Calculated properties

PtPdSe2S2 (space group P21/c), (001) surface, 8.4 Å film; TPSS (remark: doubtful: it includes the strain energy of another functional's geometry); surface energy per unit area 0.51 J m⁻²